Simulation summary

r²SCAN ΔSCF on r²SCAN+rVV10 geometries run on HfO2(001) (monoclinic, hydroxylated, bridging OH at 7.6 nm⁻²), surface Hf atom (bonded to 6 O, and to F of the adsorbate; 1.1 Å below the adsorbate-free surface's top heavy atom) beside reacted MoF6 (split into F5MoO (with O from the slab, on Hf) and F (on Hf)), coverage 0.95 per nm² (remark: its lab check passed, but had no case like this; its calibration, in a metal, may not carry over; other products may be lower; less sure for a transition metal in a compound) finished: EB(Hf 4f7/2) (adsorbate-free surface E_vac = 0, calibrated to one experimental line) = 21.40 eV